CH₃CH(CH₃)OH on Mo(110) precovered with 1.7 ethylbenzene molecules per nm², 1.75 nm² cell, PhEt: ethylbenzene by rev-vdW-DF2 (remark: the search may have missed a lower arrangement of the layer) → shortest bond from adsorbate O to surface Mo 2.38 Å, longest C-C bond length within the adsorbate 1.52 Å, C-O bond length within the adsorbate 1.46 Å
COOH adsorbate on the mixed molybdenum/nitrogen termination of beta-Mo₂N(001) by rev-vdW-DF2 → shortest bond from adsorbate O to surface Mo 2.19 Å, shortest bond from adsorbate C to surface Mo 2.10 Å, longest O-C bond length within the adsorbate 1.45 Å, O-H bond length within the adsorbate 0.99 Å